Calculated properties

[r2SCAN+rVV10] H adatom on freestanding monolayer 1T-ZrSe2 (remark: depends on the cell's size; not checked against measurements): binding energy of the free neutral atom to the sheet (positive if bound) = 1.41 eV